hexagonal RbMnBr3 in P63cm by r²SCAN+U+rVV10, Reuss's bound at 300 K → Reuss-averaged bulk modulus at 300 K from r2SCAN with a Hubbard U correction 15.5 GPa